Calculated properties

compound & symmetry & case & theory & average outward relaxation of the first-neighbor shell around the defect [Å] & max. displacement of host atoms [Å] \\
\hline
Ga2SeTe3Tl2 & Fmm2, No. 42 & neutral Se vacancy, supercell of 32 atoms & GGA-PBEsol & -0.204 & 0.332 \\
Co6TaW & P4/mmm, No. 123 & neutral Co vacancy (next to 8 Co and 4 Ta), biaxial ε_∥ = -3.6% on (001), 32 atoms/cell & GGA-PBEsol & -0.025 & 0.102 \\
KLiTe & P4/nmm & neutral Te vacancy, under -1% of biaxial strain in the (001) plane, 24-atom cell & GGA-PBE & -0.009 & 0.033 \\
ordered Si0.5Ge0.5 & P63mc, No. 186 & neutral Ge vacancy (site 1 of 2), supercell of 32 atoms & GGA-PBEsol & -0.305 & 0.333 \\
Co2NiSi6 & P-3m1, No. 164 & neutral Co vacancy, supercell of 36 atoms & GGA-PBE & -0.064 & 0.188 \\
C5GeSi4Sn2 & Pm, No. 6 & neutral C on the Sn site (4-fold site), supercell of 24 atoms & r²SCAN & -0.062 & 0.503 \\
Fe3N & P6322 & neutral N vacancy, 24-atom cell & GGA-PBEsol & -0.051 & 0.052 \\
Mo3S8Sn & P-6m2, No. 187 & neutral Mo vacancy (site 2 of 2), supercell of 36 atoms & r2SCAN+D3(BJ) & 0.057 & 0.335 \\
Al2Ga2PtZn & R3m, No. 160 & neutral Pt on the Ga site (4-fold site), supercell of 24 atoms & GGA-PBEsol & 0.047 & 0.156 \\
ordered NiAs0.5Sb0.5 & P-6m2, No. 187 & neutral As vacancy, supercell of 32 atoms & GGA-PBE & 0.202 & 0.238 \\
ordered Ge0.5Si2.5N4 & R-3m, No. 166 & neutral Si vacancy (4-fold site), supercell of 28 atoms & GGA-PBE & 0.204 & 0.238 \\
ordered In0.5Ga0.5N & P3m1, No. 156 & neutral In vacancy (site 2 of 3), supercell of 36 atoms & GGA-PBEsol & 0.075 & 0.189 \\
ordered WSe1.5Te0.5 & P3m1, No. 156 & neutral Te on the W site (next to 3 Se and 3 Te), supercell of 24 atoms & rev-vdW-DF2 & 0.241 & 0.528 \\
S2Se2SnZr & Pm, No. 6 & neutral S vacancy (next to 1 Sn and 2 Zr), supercell of 24 atoms & PBE+D3(BJ) & 0.371 & 0.488 \\
orthorhombic platinum silicide & Pnma, No. 62 & neutral Pt vacancy, supercell of 32 atoms & GGA-PBEsol & -0.104 & 0.235 \\
wurtzite gallium phosphide & P63mc, No. 186 & neutral P on the Ga site, biaxial ε_∥ = -1.5% on (0001), 36 atoms/cell & GGA-PBE & 0.037 & 0.177 \\
PtCu4 & Immm & neutral Pt vacancy, 35-atom cell & GGA-PBEsol & -0.054 & 0.068 \\
SSe3TaW & P3m1, No. 156 & neutral Se vacancy (site 1 of 3), supercell of 24 atoms & PBE+D3(BJ) & -0.105 & 0.130 \\
B20 cobalt monosilicide & - & neutral Co on the Si site, supercell of 32 atoms & GGA-PBEsol & 0.001 & 0.101 \\
ordered Ge0.4Si0.6O2 & C2, No. 5 & neutral Si vacancy (site 1 of 2), supercell of 30 atoms & GGA-PBE & -0.310 & 0.917 \\
A15 Zr3Au & Pm-3n & neutral Au vacancy, 32-atom cell & GGA-PBE & 0.035 & 0.035 \\
Heusler Au2InLu & - & neutral Lu on the In site, supercell of 32 atoms & GGA-PBE & -0.085 & 0.085 \\
MoTe4Ti & P-6m2, No. 187 & neutral Te on the Mo site, supercell of 24 atoms & rev-vdW-DF2 & 0.306 & 0.700 \\
Mg2N2Sr & P-3m1, No. 164 & neutral Mg vacancy, supercell of 30 atoms & GGA-PBE & 0.215 & 0.255 \\